DFT results

Compound & Space group & System & Method & Remark & E_b,p (classical, CC diagram, q = +4 before capture) [eV] & Marcus barrier for hole capture in charge state +4 [eV] \\
\hline
monoclinic HfO2 & P21/c & N on O's site, on the O site with 3 Hf neighbours at a mean 2.08 Å, net spin 0 μB at charge +5 and 1 μB at charge +4 & DD-r²SCAN & it has rearranged away from the named sites; an unsure charge correction; the host also self-traps holes; such barriers missed their lab check, and real ones can be far lower & 0.08 & 0.08 \\